DFT results

RPBE gives Mn substituting for Al at the coincidence interface of RhAl(110) with O-terminated α-quartz SiO2(0001) (one solute atom per 1.25 nm², matched at 10:6 surface cells, rotated by 0°, SiO2 strained by 0.9% and -1.1%) (remark: not checked against measurements; an idealized interface, with no sites tried inside the SiO2; the partner has distorted) a solute binding energy at the most stable site relative to a substitutional site in bulk RhAl, negative if bound of 0.40 eV.